gaseous Te(NH2)(OtBu) (name: amido(tert-butoxo)tellurium) was studied in binary-encounter-Bethe (BEB) theory on Hartree-Fock orbitals with an ωB97M-V threshold (remark: not checked against measurements), where its electron energy at the ionization cross section maximum equals 74 eV. An O atom (bonded to 2 In and 2 Ga; 2.89 Å from the defect) at interstitial H (charge -1; as H on metal; nearest metals In at 1.8 Å, In at 2.2 Å, In at 2.8 Å, Ga at 3.6 Å and In at 3.6 Å) in amorphous In-Ga-Zn oxide (In:Ga:Zn = 3:1:1) was studied in DFT (r2SCAN) (remark: such values missed their lab check; a learned potential made the glass; the structure isn't a minimum in HSE06; usually not the lowest form at this charge; includes a lasting rearrangement of the glass), where its nuclear quadrupole coupling constant C_Q of ¹⁷O equals 1.70 MHz and its asymmetry parameter of the nuclear quadrupole interaction equals 0.45. The reaction O-H* + SbBr3 → O-SbBr2* + HBr (first ligand exchange) on α-cristobalite SiO₂(101) terminated by 4.9 non-geminal single silanol groups per nm² (1.63 nm² cell) was studied in r2SCAN+rVV10, where its ZPE contribution to the surface reaction barrier Ea, referenced to the adsorbed reactant equals -0.14 eV, its zero-point energy correction to the transition-state energy relative to the separated reactants equals -0.14 eV, its zero-point energy correction to the adsorption energy before reaction equals 0.01 eV and its ΔZPE of reaction (separated reactants → separated products) equals -0.13 eV. Within r2SCAN on HSE06 geometries, a F–B defect pair (Fᵢ–B_Si) in 4H-CSi (4H polytype, charge -1, spin 1/2, on the quasi-cubic site of Si, about C1 symmetry, nucleus: C with 4 Si at 1.83 to 1.90 Å, 2.57 Å from the atom with the most spin) (remark: this charge is never the stable one; in a test radical the isotropic part was over 25% off the all-electron value) is found to have an isotropic ¹³C hyperfine coupling constant of 35.9 MHz and a ¹³C anisotropic hyperfine parameter b (A∥ = a + 2b) of 3.56 MHz. Within DFT (r2SCAN), an O atom (bonded to 3 In and 1 Zn; 3.81 Å from the defect) at two interstitial H from a split H2 (charge 0; as one H on metal and a hydroxyl; the metals nearest to either H are Zn at 1.6 Å, Zn at 1.7 Å, In at 2.6 Å, Zn at 2.6 Å and In at 2.6 Å) in amorphous In-Zn oxide (In:Zn = 2:1) (remark: not checked against measurements; a learned potential made the glass; with the core hole its sign may differ) is found to have an initial-state ΔBE(O 1s) vs. the O mean in the defect-free film of 0.46 eV and an O 1s BE shift (initial state only, same atom, defective minus pristine) of -0.03 eV. AlSb (F-43m) with Te replacing 1.56% of the Sb atoms (2.7×10²⁰ cm⁻³) (periodic array of neutral dopants, at the undoped r2SCAN+rVV10 lattice, no spin-orbit coupling) was studied in DFT (r2SCAN) (remark: not checked against measurements), where its Fermi energy referenced to the CBM (RBA, dopant-free host, same electron density) equals 0.114 eV and its Fermi-level DOS of the undoped crystal in the rigid-band approximation (RBA) at the same electron density n equals 3.5e+21 per eV per cm³. the second intermediate in the aqueous cleavage of the Si-N bond of SiF3-NHSiF3 (a cluster model of silicon nitride) by acid hydrolysis with H3O⁺ (3 further explicit waters, etchant at 1 mol/L, associative path; at this point: adduct) was studied in ωB97M-V/SMD//B3LYP-D4, where its Wiberg bond index of the Si–N bond to the leaving group equals 0.72, its IAO-derived charge of the silicon center equals 1.99 e, its leaving N atom charge (IAO) equals -1.23 e and its Wiberg bond order (WBO) of the new silicon–oxygen bond equals 0.65. A Zn atom (bonded to 3 O at 1.84 to 1.99 Å; 4.0 Å from the defect's centre; 0.4 Å into the amorphous InGaZnO4 from the interface) at N on O's site with added H (charge +5; spin moment 1 μB; 3.7 Å into the amorphous InGaZnO4 from the interface) in a stack of a-Al₂O₃-coated a-InGaZnO₄ was studied in HSE06 ΔSCF (remark: atoms' shifts narrowly missed their lab check; one small model of the interface; the mean of any spin-split line; includes a wider rearrangement of the stack; an unsure alignment; atoms move off their sites), where its ΔBE(Zn 2p) vs. the interior mean of defect-free amorphous InGaZnO₄ equals 1.76 eV. A Tc substitutional on Si (Tc_Si) in β-N₄Si₃ (P6₃/m, hexagonal) (charge +1, spin 1, about Cs symmetry, nucleus: Si with 4 N at 1.71 to 1.75 Å, 3.13 Å from the atom with the most spin) was studied in DD-PBE0 on HSE06 geometries (remark: the isotropic part lacks core polarization), where its isotropic HFCC of ²⁹Si equals -6.71 MHz and its anisotropic ²⁹Si hyperfine constant b (A∥ = a + 2b) equals -1.11 MHz. The etch step (*Si)(*SiH)2Si(NH2) + HCl(g) → (*Si)(*SiH)SiCl(NH2) + *SiH2 (HCl breaking the Si-Si chain bond) on H-terminated Si(110) (one H per surface Si atom) (1.25 nm² cell) was studied in r2SCAN+rVV10, where its Si-Cl distance at the transition state (a bond that the reaction forms) equals 2.88 Å, its Si-H distance at the transition state (a bond that the reaction forms) equals 1.61 Å, its scissile Cl–H bond length in the transition structure equals 2.07 Å, its scissile Si–Si bond length in the transition-state geometry equals 2.85 Å and its ν_imag(TS) (lower bound) equals 270 1/cm. A B–B defect pair (B_Be–B_Be) in wurtzite BeO (charge 0, atom: B with 3 O at 1.40 to 1.64 Å and 1 B at 1.73 Å, part of the defect) was studied in r2SCAN ΔSCF (remark: such values missed their lab check, which had only other elements), where its B 1s XPS chemical shift vs. B on the Be site (q = +1) equals -3.34 eV, its initial-state component of the B 1s XPS chemical shift, referenced to boron substituting for beryllium in the +1 charge state equals -2.90 eV and its final-state contribution to the B 1s core-level shift relative to B on the Be site in charge state +1 equals -0.44 eV. Ordered Be-for-Cu substitution (1 per 16 Cu sites) in Cu (Fm-3m, cubic) (neutral Cu15Be cell of symmetry Im-3m) was studied in RPBE, where its mean lattice parameter ⟨a⟩ (host-cell basis) equals 3.651 Å. a single Sn adatom at an A step (with a square microfacet) of Pt(111) was studied in RPBE (remark: the same calculation in r2SCAN+rVV10 missed its lab check on barriers), where its activation energy for adatom hopping on the upper terrace equals 0.171 eV, its diffusion barrier for hopping along the lower step edge equals 0.414 eV, its step-down diffusion barrier via the hopping mechanism, relative to the upper-edge site equals 0.308 eV, its EES (hopping), descent saddle relative to terrace saddle equals 0.159 eV, its activation energy for step descent via the exchange mechanism, starting at the upper edge equals 0.528 eV and its excess energy of the exchange-descent transition state over the terrace-diffusion transition state equals 0.379 eV. Within transition-state theory on RPBE, a single Nb adatom at an A step (with a square microfacet) of Ni(111) (remark: the same calculation in r2SCAN+rVV10 missed its lab check on barriers; the adatom is metastable, as it's lower once it enters or rearranges the surface; the prefactor is assumed, and may be tenfold off; only a scale, as the barrier is under 3 kT) is found to have a kex,down per path (T = 25 °C) of 2.4e+12 s⁻¹, a kex,down per path (T = 100 °C) of 2.5e+12 s⁻¹, a kex,down per path (T = 250 °C) of 2.6e+12 s⁻¹ and a kex,down per path (T = 400 °C) of 2.7e+12 s⁻¹. Within HSE06 on r2SCAN geometries, an In atom (bonded to 6 O; to 5 O without the defect; 2.60 Å from the defect) at interstitial H (charge +1; as a hydroxyl; nearest metals Ga at 2.4 Å, In at 2.6 Å, Zn at 2.7 Å, Ga at 2.9 Å and Zn at 3.4 Å) in amorphous InGaZnO4 of low density (5.24 g/cm³) (remark: such values missed their lab check, which had only other elements; a learned potential made the glass; the sign means little, as η is near 1) is found to have a quadrupole coupling constant C_Q of ¹¹⁵In of 257 MHz. the reaction Ru(Me-amd)2(CO)2* + O* → Ru(CH3NC(CH3)NCH2)(Me-amd)(CO)2* + OH* on Ru(10-15) precovered with 5.9 O per nm² (1.69 nm² cell, Me-amd: N,N'-dimethylacetamidinate) was studied in harmonic transition-state theory on r2SCAN+rVV10//rev-vdW-DF2 (remark: the same calculation in rev-vdW-DF2 missed its lab check on clean surfaces' barriers; the layer rearranges into a higher form than its reference, and a lower one may exist; the search may have missed a lower arrangement of the layer; may be too fast, as any rise to the separated fragments isn't counted), where its log10(kf/s⁻¹) at 200 °C, per site at unit coverages equals -7.1, its log10(kf/s⁻¹) at 300 °C, per site at unit coverages equals -3.5 and its log10(kf/s⁻¹) at 400 °C, per site at unit coverages equals -1.0. Within r2SCAN with semicore states, an O atom (bonded to 1 In, 1 Ga and 1 Zn at 1.85 to 2.06 Å) in amorphous indium gallium zinc oxide with an atomic ratio of In:Ga:Zn = 1:2:1 (defect-free, quenched sample 8) (remark: such values missed their lab check; a learned potential made the glass) is found to have a nuclear quadrupole coupling constant C_Q of ¹⁷O of 4.47 MHz. Within r2SCAN+rVV10, a parallel bilayer of MoSi2N4 in AbBcBbA AbBcBbA stacking (at +4% biaxial strain, sites lettered from the bottom, anions in capitals) (remark: not checked against measurements) is found to have an energy relative to AbBcBbA BcCaCcB stacking of 80.33 meV per unit cell and a d_int (distance between the layers' facing atomic planes) of 3.568 Å. Within r2SCAN ΔSCF on r2SCAN+rVV10 geometries, a C atom (in C12H10Co2O6; bonded to O, C and 2 Co) of reacted dicobalt hexacarbonyl tert-butylacetylene (rearranged) on clean m-ZrO₂(-111) (coverage 0.75 per nm²) (remark: not checked against measurements; other products may be lower; less sure, as electrons probably drifted into a level that the hole pulls down) is found to have a core-level C 1s binding-energy shift (relative to C bonded to O and Co in gaseous CCTBA, a mean over 6 such atoms) of -1.56 eV and a final-state (screening) part of the C 1s shift (relative to C bonded to O and Co in gaseous CCTBA, a mean over 6 such atoms) of -1.72 eV. Within G0W0@ωB97X-D3(BJ)//ωB97X-D3(BJ), gaseous SiMe3(CH2Ph) (name: (benzyl)trimethylsilane) (remark: not checked against measurements) is found to have a binding energy of occupied level 16, counted from the highest, with levels of like energy grouped of 21.5 eV, a binding energy of occupied level 17, counted from the highest, with levels of like energy grouped of 22.0 eV, a binding energy of occupied level 18, counted from the highest, with levels of like energy grouped of 22.9 eV, a binding energy of occupied level 19, counted from the highest, with levels of like energy grouped of 23.3 eV, a binding energy of occupied level 20, counted from the highest, with levels of like energy grouped of 24.0 eV and a binding energy of occupied level 21, counted from the highest, with levels of like energy grouped of 26.3 eV. Within a collision-limit estimate on r2SCAN-D4//PBE0-D3(BJ), the gas-phase reaction MgCp(OSiMe3) → MgCp + OSiMe3 (remark: not checked against measurements) is found to have an upper-limit estimate of log10(k∞ / s⁻¹) at T = 200 °C of -32.6, an upper-limit estimate of log10(k∞ / s⁻¹) at T = 300 °C of -23.7 and an upper-limit estimate of log10(k∞ / s⁻¹) at T = 400 °C of -17.4. interstitial molecular O₂ in amorphous indium zinc oxide (In:Zn = 1:2) (Fermi level at the conduction band minimum, against O2 gas) was studied in DD-PBE0 (remark: a learned potential made the glass; not checked against measurements, and a related check on crystals missed; without dispersion), where its standard deviation of the formation energy across sites adjacent to voids in charge state 0 equals 0.52 eV. Within HSE06 on r2SCAN geometries, an O atom (bonded to 2 In and 2 Zn; 3.38 Å from the defect) at an O vacancy holding two H (charge 0; as two H on metals; the missing O was bonded to 3 In and 1 Zn; nearest metals In at 2.0 Å, Zn at 2.1 Å, In at 2.2 Å, In at 2.3 Å and Zn at 3.6 Å) in amorphous In-Ga-Zn oxide (In:Ga:Zn = 2:1:2) (remark: such values missed their lab check; a learned potential made the glass; the sign means little, as η is near 1) is found to have a nuclear quadrupole coupling constant C_Q of ¹⁷O of 2.28 MHz. Within DFT (r2SCAN), Ba on Hf's site next to a vacancy of O in monoclinic HfO2 (P21/c) (on the O site with 3 Hf neighbours at a mean 2.08 Å, net spin 0 μB at charge +2 and 1 μB at charge +1) (remark: one charge is never the lowest (negative U)) is found to have a mass-weighted lattice relaxation ΔQ between the +2 and +1 charge states of 5.27 amu^½ Å and a maximum atomic displacement between charge states +2 and +1 of 0.80 Å.